| crystal | space group | case | method | formation energy with Fermi level at valence band top (charge +1) [eV] | formation energy with Fermi level at valence band top (charge 0) [eV] | formation energy with Fermi level at valence band top (charge -1) [eV] |
|---|---|---|---|---|---|---|
| trigonal tellurium | P3₁21 | substitutional fluorine dopant (F(Te)), at the allowed chemical potentials that minimize its formation energy | r²SCAN+rVV10 with HSE06 band edges | 1.06 | 1.19 | 1.39 |